DFT (r2SCAN) predicts that the (111) surface of Fe (iron) [Fm-3m] (11.8 Å film) (remark: doubtful) has a magnetization M of 2.88 μB per atom.

PET-OMAD-S (machine-learned potential) predicts that Ir<sub>3</sub>Zn<sub>2</sub> [R-3m] has a bulk modulus K of 249 GPa.

SOGGA predicts that a CuAlF<sub>6</sub>(11-20) slab [R-3] (4.8 Å film) has an E<sub>vac</sub> − E<sub>VBM</sub> of 9.66 eV.

EV93 predicts that a BaAg<sub>2</sub>VS<sub>4</sub>(010) slab [I222] (10.5 Å film) has a calculated E<sub>gap</sub> of 0.00 eV.

DFT (PBEsol) predicts that Fe<sub>3</sub>Al<sub>2</sub>Ge [P6<sub>3</sub>/mmc] has a wavenumber of the lowest-lying optical phonon at the Brillouin zone centre (negative if imaginary) of 113.6 cm⁻¹.

hybrid DFT (HSE06) predicts that the point defect In<sub>Sn</sub> in SrAg<sub>2</sub>SnS<sub>3</sub>Se [P1] (1 in 4) has a substitutional energy of 0.05 eV.

BEEF-vdW predicts that an Ag<sub>5</sub>Se<sub>4</sub>(101) slab [I4/m] (11.8 Å film) has a calculated E<sub>gap</sub> of 0.00 eV.

hybrid DFT (HSE06) predicts that Nb<sub>3</sub>MoRu [C2/c] has a density of states within about 0.4 eV of the Fermi energy of 0.337 states/eV per atom.

AM05 gives PdPtNiTe<sub>6</sub> [P312] a density of states within about 0.4 eV of the Fermi energy of 0.474 states/eV per atom and an energy of mixing ΔE<sub>mix</sub> (reference states: Pd<sub>2</sub>NiTe<sub>6</sub> and Pt<sub>2</sub>NiTe<sub>6</sub>, both in space group P-31m) of 0.014 meV per atom.

DFT (PBEsol) predicts that the point defect O<sub>S</sub> in Zr<sub>4</sub>CuSe<sub>4</sub>S<sub>4</sub> [I-4m2] (1 in 8) has a density of states within about 0.4 eV of the Fermi energy of 0.299 states/eV per atom.

PET-MAD-S 1.6 (machine-learned potential) gives the point defect Ge<sub>Sn</sub> in Ti<sub>3</sub>Sn [Pm-3m] (1 in 8) a substitutional energy of -0.49 eV.

DFT (r2SCAN) gives the (010) surface of ScGa2N3 [Cmc21] (8.6 Å film) a conduction band minimum below the vacuum level of 3.27 eV.

DFT (PBEsol) predicts that ZrCoCuSi2 [F222] has a calculated E<sub>gap</sub> of 0.00 eV.

r2SCAN+rVV10 predicts that the point defect Ba<sub>Ca</sub> in CaNi<sub>2</sub>P<sub>2</sub>O<sub>8</sub> [R-3] (1 in 4) has a calculated maximum gap around the Fermi energy of 3.143 eV and a calculated HOMO-LUMO gap of 3.143 eV.

MACE-MPA-0 (machine-learned potential) predicts that Mn<sub>2</sub>CoNi<sub>12</sub> [C2/m] has a bulk modulus K of 176 GPa.

rVV10 predicts that NbTiS2Se2 [C2/m] has a cell volume per atom of 21.0 Å³/atom.

r2SCAN+D3(BJ) gives S substituting for O (site 4 of 4) in Ti3VO8 [P2/m] (1 in 32) (remark: doubtful: it includes the strain energy of another functional's geometry) a substitutional energy of 4.22 eV.

hybrid DFT (HSE06) predicts that a Ni<sub>2</sub>CuAl<sub>4</sub>(11-20) slab [R-3m] (6.1 Å film) has a calculated E<sub>gap</sub> of 0.00 eV.

rVV10 predicts that the point defect La<sub>Hf</sub> (site 1 of 2) in Hf<sub>2</sub>ZrTaS<sub>8</sub> [P2/m] (1 in 4) has a density of states within about 0.4 eV of the Fermi energy of 0.398 states/eV per atom.

DFT (r2SCAN) predicts that a ScCoP(010) slab [Pnma] (9.3 Å film) has a density of states within about 0.2 eV of the Fermi energy of 0.644 states/eV per atom.

DFT (LDA) predicts that Ge4N4SO [Cm] has an energy of mixing ΔE<sub>mix</sub> (reference states: Ge<sub>2</sub>N<sub>2</sub>O and Ge<sub>2</sub>N<sub>2</sub>S, both in space group Cmc21) of 4.136 meV per atom.

r2SCAN+D3(BJ) gives Pt<sub>3</sub>Cu<sub>4</sub> [R3m] (remark: doubtful: it includes the strain energy of another functional's geometry) a formation energy from the elements of -0.08 eV atom⁻¹.

hybrid DFT (HSE06) predicts that the point defect Rb<sub>Ba</sub> (10-fold site) in Ba<sub>2</sub>GeBi<sub>2</sub> [C2/m] (1 in 12) has a substitutional energy of 1.86 eV.

DFT (r2SCAN) gives the (001) surface of Mg<sub>2</sub>Si (magnesium silicide) [Pnma] (12.0 Å film) an average nearest-neighbor distance of 2.675 Å, a slab thickness between the outermost nuclei of 10.14 Å and a minimum distance between any two atoms of 2.634 Å.

r2SCAN+SOC gives the point defect In<sub>Ti</sub> in a sheet of TiPtSe<sub>4</sub> (1 in 6) (remark: doubtful: it includes the strain energy of another functional's geometry) a substitutional energy of 2.98 eV.

PET-OMat-S (machine-learned potential) predicts that the neutral point defect Pt<sub>Al</sub> in Pt<sub>5</sub>AlSi [P4/mmm] (28-atom cell, from the pure elements) has a defect formation energy of 2.84 eV.

hybrid DFT (HSE06) predicts that an YCoGe<sub>2</sub>(100) slab [Cmcm] (4.1 Å film) has a density of states within about 0.2 eV of the Fermi energy of 0.484 states/eV per atom.

hybrid DFT (HSE06) predicts that NbVNi<sub>6</sub> [P-6m2] has a polycrystalline longitudinal sound velocity of 6.404 km s⁻¹, a speed of sound (shear waves, polycrystal) of 3.394 km s⁻¹ and a Debye temperature from elastic wave velocities of 502.1 K.

DFT (LDA) gives a CaCu<sub>2</sub>Al<sub>2</sub>(100) slab [I4/mmm] (6.2 Å film) (remark: doubtful) a density of states within about 0.2 eV of the Fermi energy of 0.569 states/eV per atom.

DFT (r2SCAN) predicts that an Ag<sub>2</sub>SiSe<sub>3</sub>(010) slab [Cmc2<sub>1</sub>] (10.8 Å film) has a conduction band minimum below the vacuum level of 4.10 eV.

DFT (PBEsol) predicts that a La<sub>3</sub>Bi<sub>7</sub>(010) slab [Cmmm] (13.1 Å film) has a work function of 3.51 eV.

r2SCAN+rVV10 gives a neutral Se vacancy (next to 1 Hg and 3 Zn) in HgZn4Se2Te3 [Cm] (30-atom cell, from the pure elements) a defect formation energy of 1.93 eV.